DFT results

Crystal	Space group	System	Theory	Volume per atom [Å³/atom]
tetragonal Pb₂CdSSe₂	I4mm	biaxially strained by -0.8% in the (001) plane	PET-MAD-S 1.6 (machine-learned potential)	26.2